Simulation summary

| crystal | space group | case | functional | remark | result |
|---|---|---|---|---|---|
| Zn₂InAl₃O₈ | Cm | uniaxial strain ∥ [100]: +2% | PBEsol+D3(BJ) | doubtful | harmonic average of the effective mass of holes over crystal directions 2.132 m₀ |
| KLaHf₂O₆ | I-42m | uniaxial strain ∥ [001]: -1.5% | DFT (PBE) | - | energy relative to the unstrained structure 2.935 meV/atom; uniaxial stress (tension positive) -4.576 GPa |
| GaSe (gallium monoselenide) | - | 2D form | HSE06@PBE | - | CBM depth below vacuum 3.36 eV |
| InOCl (indium oxide chloride) | - | 2D form, biaxially strained in plane by +1.2% | optB88-vdW | - | calculated minimum direct band gap 2.537 eV |